Simulation summary

deprotonation of [Ru(C2O4)(H2O)4] to [Ru(C2O4)(OH)(H2O)3]⁻ and H⁺ in aqueous solution, ligand, in any protonation state: oxalate / ωB97M-V/SMD//B3LYP-D4 with 12 explicit outer waters plus a DLPNO-CCSD(T) correction found without them (remark: the same calculation in ωB97M-V/SMD missed its lab check; the method's mean absolute error on like measurements is 1.9 log units) / dissociation constant (pKa, 25 °C) 10.3
deprotonation of [La(C2H5O7P2)(H2O)5] to [La(C2H4O7P2)(H2O)5]⁻ and H⁺ in aqueous solution, ligand, in any protonation state: 1-hydroxyethane-1,1-diphosphonate / ωB97M-V/SMD//B3LYP-D4 with 12 explicit outer waters (remark: this method missed its lab check; the method's mean absolute error on like measurements is 1.6 log units) / dissociation constant (pKa, 25 °C) 5.0 / standard reaction Gibbs energy at 25 °C 28.4 kJ/mol
reaction [Cr(C2O4)(H2O)4]⁺(aq) ⇌ [Cr(C2O4)(OH)(H2O)3](aq) + H⁺(aq), ligand, in any protonation state: oxalate / ωB97M-V/SMD//B3LYP-D4 with no outer waters and a literature proton hydration energy (remark: this method missed its lab check; the method's mean absolute error on like measurements is 4.1 log units) / dissociation constant (pKa, 25 °C) -0.8 / standard reaction Gibbs energy at 25 °C -4.8 kJ/mol
[Mg(C6H4O2)(H2O)4] = [Mg(C6H4O2)(OH)(H2O)2]⁻ + H2O + H⁺ in water, ligand, in any protonation state: catecholate / PBE0-D3(BJ)/SMD//B3LYP-D4 with 12 explicit outer waters (remark: the same calculation in ωB97M-V/SMD missed its lab check; the method's mean absolute error on like measurements is 2.2 log units) / dissociation constant (pKa, 25 °C) 10.7
deprotonation of [Ge(C6H4O2)2(H2O)2] to [Ge(C6H4O2)2(OH)(H2O)]⁻ and H⁺ in aqueous solution, ligand, in any protonation state: catecholate / ωB97M-V/SMD//B3LYP-D4 with no outer waters and a literature proton hydration energy (remark: this method missed its lab check; the method's mean absolute error on like measurements is 4.1 log units) / dissociation constant (pKa, 25 °C) -2.8 / standard reaction Gibbs energy at 25 °C -16.2 kJ/mol